Computed values

platinum dialuminide (PtAl2) (Fm-3m), solute Pd atoms, rich limits set by the pure elements or spontaneous vacancies, ignoring other compounds by PBEsol on r2SCAN geometries (remark: the same calculation in r2SCAN missed its lab check) => equilibrium activation energy of diffusion by Al vacancies, from its most stable site (Pt-rich) 2.13 eV, equilibrium activation energy of diffusion by Al vacancies, from its most stable site (Al-rich) 6.25 eV
reaction HF + Sn(OH)(CH3)2(OSn(OH)2(CH3)) → SnF(OH)(CH3)2 + Sn(OH)3(CH3) in aqueous solution, undissociated molecules at 1 mol/L in pure water, no explicit solvent by r2SCAN-D4/SMD//B3LYP-D4 (remark: checked against only a few measurements; the continuum hydrates HF too weakly) => Gibbs energy of reaction at 25 °C -50.7 kJ/mol
Ge(100)-(2×1) with coadsorbed SH and H (one pair per dimer, all SH along one edge of the dimer row), band of the S-H stretch of weakly hydrogen-bonded SH bonded to Ge (one mode per cell) at the reacting site after the step S-H* + SiMe3(NMe2) → S-SiMe3* + HNMe2, 1.3 nm² cell by DFT-PBEsol (remark: not checked against measurements; the product may have lower forms) => infrared intensity (per cell, field normal to the surface) 3.2 km/mol
Si0.5Ge0.5(100)-(2×1), with one F on each dimer atom, etch step (*Ge)2(*GeF)SiF + F(g) → (*Ge)(*GeF)SiF2 + *Ge• (F• breaking the Si-Ge back bond, from the Si side), at a site where one Si atom starts bonded to F at 1.59, Ge at 2.38, Ge at 2.39, Ge at 2.46 Å, 1.22 nm² cell by r2SCAN+rVV10 (remark: not checked against measurements; its electronic state is in doubt; one random arrangement of the alloy) => reaction energy (from the separated reactants to the product) -3.95 eV
Zn_Pd substitutional defect in amorphous Pd80Si20, mean over sites by DFT (r2SCAN) (remark: not checked against measurements; a learned potential made the glass) => substitution energy (against bulk Zn and bulk Pd) -0.15 eV
solid Ca(dme)(C5H5)2, molecular crystal, space group Fdd2, 2 formula units per primitive cell by rev-vdW-DF2 (remark: this method missed its lab check on differences between like compounds; probably too high, as the crystal has no thermal expansion or disorder) => sublimation entropy at 298 K and 1 bar 225 J/(mol K)
(10-10) surface of fluorinated wurtzite-type ZnO, 11.9 F atoms/nm², ligand transfer F* + Ga(NMe2)3 → NMe2* + GaF(NMe2)2, which hands NMe2 to a top Zn atom (originally bonded to 4 F and 1 O), 1.34 nm² cell by rev-vdW-DF2//r2SCAN+rVV10 (remark: not checked against measurements; its electronic state is in doubt; the surface is metastable, as it has a lower form) => energy of the most strongly bound state found (relative to the separated reactants) -2.33 eV, reaction energy (from the most strongly bound state found to the separated products) 1.55 eV
F_O in amorphous In-Ga-Zn-O (In:Ga:Zn = 5:1:6), at an O site originally bonded to Ga at 1.87 Å, Zn at 2.02 Å, Zn at 2.10 Å, Zn at 2.14 Å, Fermi level at the conduction band minimum, against ½F2 and ½O2 by DD-PBE0 (remark: a learned potential made the glass; not checked against measurements; one site in one model; may include the glass's own relaxation; includes a lasting rearrangement of the glass) => formation energy (charge +1) -1.28 eV